DFT results

| compound | symmetry | case | theory | remark | result |
|---|---|---|---|---|---|
| TaNbSb2O10 | Pm | - | DFT (PBEsol) | - | mean atomic volume 13.8 A^3/atom |
| hexagonal Ce3Al | - | - | r2SCAN meta-GGA | - | magnetic moment per atom 0.67 μ_B/atom |
| SrPbZr2O6 | P4/mmm | - | SCAN | - | mean atomic volume 14.3 A^3/atom |
| RuPt | P-6m2 | at 4 GPa | AM05 | - | DOS within ~0.2 eV of E_F 1.326 states/eV per atom; ⟨v_F⟩ 3.736 10⁵ m/s |
| InCu3O2 | Pmma | - | SevenNet-0 (machine-learned potential) | without LO-TO splitting | highest optical phonon frequency at Γ 648 cm⁻¹ |
| In3GaTe4 | P3m1 | - | PBE+D3(BJ) | - | mean atomic volume 33.6 A^3/atom |
| ZrTaSi4 | Pmma | - | DFT-LDA | - | ΔH_f -0.54 eV per atom |
| Ba2RuSnO6 | P4/mmm | - | DFT (PBEsol) | - | mean atomic volume 13.4 A^3/atom |
| Mg5Zn2O7 | R-3m | - | rigid-ion Morse (force field) | - | mean atomic volume 9.4 A^3/atom |
| Sn2S3Se | P21/m | -2.25% (001) biaxial strain, out-of-plane dimension fixed | PET-OMat-S+D3(BJ) (machine-learned potential) | - | strain-induced change in total energy 11.99 meV per atom; average in-plane stress (tensile positive) -3.823 GPa |
| Ca3AsSb | Pm-3m | using the Ca3AsBi cell parameters | r2SCANh | - | calculated electronic band gap 1.40 eV |
| ZrSn3C4 | P-43m | +1% [001] uniaxial strain | DFT (PBEsol) | - | mean atomic volume 16.1 A^3/atom |